Calculated properties

the gas-phase reaction Al(EtCp)(CH3)2 → Al(cyclo[C(CH2CH2)CHCHCHCH])(CH3) + CH4 was studied in transition-state theory on ωB97M(2)//PBE0-D3(BJ) with Lindemann falloff (remark: the same calculation in ωB97M-V missed its lab check on main-group rates), where its log10 of the rate constant in s⁻¹ (300 °C, in 100 Pa of N2) equals -7.6.
Within optB88-vdW//r2SCAN+rVV10, the reaction NH2* + MeSH → SMe* + NH3 (MeSH = methanethiol) on amorphous Si3N4, surface groups: 4.3 NH2/nm² + 4.3 NH/nm² (1.16 nm² periodic slab model) (remark: r2SCAN+rVV10 missed its lab check on barriers; its edge-sharing tetrahedra may be unusually reactive; one patch of a glass that a learned potential made; the slab has a lower form) is found to have an activation barrier (from the adsorbed state) of 1.09 eV and a transition-state energy (relative to the separated reactants) of 0.42 eV.